gaseous RhF2 (name: rhodium difluoride) was studied in binary-encounter-Bethe (BEB) theory on G0W0 levels//ωB97X-D3(BJ) (remark: not checked against measurements), where its total electron ionization cross section at 100 eV equals 7.81 Å², its total electron ionization cross section at 200 eV equals 6.95 Å², its total electron ionization cross section at 500 eV equals 4.50 Å² and its total electron ionization cross section at 1000 eV equals 2.85 Å².

Within r2SCAN on r2SCAN+rVV10 geometries, the reaction Si-O + NH3 → Si-NH2 + H-O of one molecule with one Si-O bond in Zn₂SiO₄ in non-crystalline form (reaction at Si in 4-fold O coordination, cleaving a representative 1.64 Å bond to O that is linked to 1 Si and 2 Zn at 121° and 125° to the cleaved bond) (remark: barely checked against measurements; a learned potential made the glass; other bonds change too; probably about 0.2 eV too low, to judge by coupled cluster on molecules; the search is unsure in glasses with a metal; the highest of 2 saddles; a higher saddle may lie on the way) is found to have a transition state energy ETS (referenced to the free gas and pristine glass) of 2.48 eV.

Within LAK on r2SCAN geometries, an In atom (bonded to 5 O; to 6 O without the defect; 2.09 Å from the defect) at an O vacancy with one H 2.8 Å away (charge -1; as H on metal; the missing O was bonded to 2 In, 1 Ga and 1 Zn; the metals nearest to the vacant site are In at 1.5 Å, In at 2.1 Å, Zn at 2.2 Å, Ga at 2.2 Å and Ga at 3.4 Å) in amorphous 3:1:2 indium-gallium-zinc oxide (remark: such values missed their lab check, which had only other elements; a learned potential made the glass; metals trap two of the electrons, and in HSE06 such forms are almost never as stable as charge +1) is found to have a ¹¹⁵In quadrupolar coupling constant C_Q of 166 MHz.

Within r2SCAN+rVV10//rev-vdW-DF2, the step SiH₃N(CH₃)₂* → N(CH₃)₂* + SiH₃* on the (111) surface of NiSi, Ni/Si-terminated, precovered with 0.6 iPr-dad per nm² (1.54 nm² cell, iPr-dad: 1,4-diisopropyl-1,4-diazabutadiene) (remark: the same calculation in rev-vdW-DF2 missed its lab check on clean surfaces' barriers) is found to have an apparent activation energy relative to the gas-phase reactant of -1.52 eV.

H₃PO₄-facilitated water attack on cluster-modeled SiCN (SiF₃-NHCH₃) with Si-N bond rupture in an aqueous medium (1 M etchant, 3 more waters treated explicitly, associative channel) was studied in ωB97M-V/C-PCM//B3LYP-D4 (remark: this method missed its lab check; the change with temperature is unreliable; ωB97M-V's Si-N barriers are far below those from measured etch rates), where its log10(k_Eyring/s⁻¹) per bond at 80 °C with 1 mol/L etchant equals 5.7 and its log10(k_Eyring/s⁻¹) per bond at 160 °C with 1 mol/L etchant equals 5.4.

A C atom (in C6H16NSi; bonded to 3 H and C; one of 4 alike) of the adsorbed product of the step SiH3* → SiH2* + H* (earlier: SiH3(NiPr2) dissociates at its bond to NiPr2) on bare, unpassivated (0001) surface of the α polymorph of Al₂O₃ (coverage 0.73 × 10¹⁴ cm⁻²) was studied in r2SCAN ΔSCF on r2SCAN+rVV10 geometries (remark: not checked against measurements; the product may have lower forms), where its ΔEB(C 1s) relative to C coordinated by 3 H and one C in SiH₃(NiPr₂) gas equals -1.20 eV, its C 1s chemical shift in the initial-state approximation, referenced to carbon bonded to 3 H and one C in the free SiH₃(NiPr₂) molecule equals -0.30 eV and its relaxation contribution to the C 1s chemical shift, referenced to carbon bonded to 3 H and one C in the free SiH₃(NiPr₂) molecule equals -0.90 eV.

A Zn atom (bonded to 2 C, and to O and Hf of the surface) of intact adsorbed ZnMe2 on hydroxyl-covered monoclinic HfO₂(-111) with OH densities of 2.3 nm⁻² (terminal) and 2.3 nm⁻² (bridging) (coverage 0.76 × 10¹⁴ cm⁻²) was studied in PBEsol ΔSCF on r2SCAN+rVV10 geometries (remark: not checked against measurements), where its core-level Zn 2p3/2 binding-energy shift (relative to Zn bonded to 2 C in gaseous ZnMe2) equals -1.95 eV.

Within hybrid DFT (HSE06), interstitial Cu atom in the vicinity of the SiO₂/Si₃N₄ interface (0.5 Å into the amorphous SiO2 from interface 2, bonded to 2 N + 2 O at charge +2, bonded to 1 N + 1 O + 2 Si at charge -1) (remark: one site in one model) is found to have a net spin polarization N↑ − N↓ in charge state -1 of 0.00 μ_B, a shortest interatomic distance from the Cu atom to a bonded neighbour, Si, charge state -1 of 2.238 Å and an IAO atomic charge of Cu for the defect in charge state -1 of 0.51 e.